Computed values

ordered WS1.5Se0.5 (P2/m)
functional: LDA
remark: doubtful
electron effective mass m*: 0.56 mₑ

In2Ga3AlAs3P3 (Cm)
functional: PBEsol
electron effective mass m*: 0.07 mₑ

Ge2CSi3N8 (Pm)
functional: r²SCAN
electron effective mass m*: 0.49 mₑ

WMoS2Se2 (Cm), two-dimensional crystal, 2 layers
functional: r2SCAN+D3(BJ)
electron effective mass m*: 0.42 mₑ